{"compound": "CaK2S4Sn", "space_group": "P2/m, No. 10", "method": "r2SCAN meta-GGA", "hole effective mass (harmonic mean over directions) [m_0]": 0.672}
{"compound": "GaBr2I", "space_group": "C2/m", "method": "r2SCAN meta-GGA", "remark": "doubtful", "hole effective mass (harmonic mean over directions) [m_0]": 2.735}
{"compound": "AlB2InN4", "space_group": "Pm, No. 6", "method": "DFT-LDA", "hole effective mass (harmonic mean over directions) [m_0]": 0.713}
{"compound": "H2KP", "space_group": "Imm2, No. 44", "method": "DFT-LDA", "hole effective mass (harmonic mean over directions) [m_0]": 0.606}
{"compound": "BaN6", "space_group": "Fddd, No. 70", "method": "EV93", "remark": "doubtful", "hole effective mass (harmonic mean over directions) [m_0]": 4.646}
{"compound": "Br4HgInSnTl", "space_group": "Cm, No. 8", "method": "DFT (PBEsol)", "hole effective mass (harmonic mean over directions) [m_0]": 0.460, "modulus of rigidity (Hill average) [GPa]": 7.75, "Young's modulus E in the Hill approximation [GPa]": 20.59, "polycrystalline Poisson's ratio ν (Hill average)": 0.328, "polycrystalline longitudinal elastic wave velocity v_l [km s⁻¹]": 2.178}
{"compound": "AlN6ScY4", "space_group": "C2/m, No. 12", "method": "r2SCAN meta-GGA", "hole effective mass (harmonic mean over directions) [m_0]": 0.425, "largest normal-mode wavenumber at the simulation cell's Brillouin-zone center [cm^-1]": 620.4}
{"compound": "PbSe3TeZn3", "space_group": "Pm, No. 6", "method": "r2SCAN meta-GGA", "hole effective mass (harmonic mean over directions) [m_0]": 0.726}
{"compound": "BaCl4Sr", "space_group": "R-3m, No. 166", "method": "r²SCAN+D3(BJ)-ATM", "hole effective mass (harmonic mean over directions) [m_0]": 1.270}
{"compound": "Br2ILa", "space_group": "R-3m, No. 166", "method": "TASK", "hole effective mass (harmonic mean over directions) [m_0]": 1.559}
{"compound": "AlCdSbSe", "space_group": "R3m, No. 160", "method": "DFT (PBEsol)", "hole effective mass (harmonic mean over directions) [m_0]": 0.151, "modulus of rigidity (Hill average) [GPa]": 22.19, "Young's modulus E in the Hill approximation [GPa]": 58.27, "C11 [GPa]": 85.85, "C12 [GPa]": 35.83}
{"compound": "BaSr2S3", "space_group": "Immm", "method": "HLE16", "hole effective mass (harmonic mean over directions) [m_0]": 1.235}
{"compound": "I6PtSe2", "space_group": "P-1, No. 2", "method": "HSE06+D3(BJ)", "remark": "doubtful", "hole effective mass (harmonic mean over directions) [m_0]": 0.545}
{"compound": "MgAl2Se3S", "space_group": "Cm", "method": "DFT-LDA", "remark": "doubtful", "hole effective mass (harmonic mean over directions) [m_0]": 0.787}
{"compound": "C3Si2Ti", "space_group": "I-4m2, No. 119", "method": "mBJ", "hole effective mass (harmonic mean over directions) [m_0]": 0.782}
{"compound": "Cd2Na2SnTe4", "space_group": "C2/m, No. 12", "method": "EV93", "remark": "doubtful", "hole effective mass (harmonic mean over directions) [m_0]": 0.511}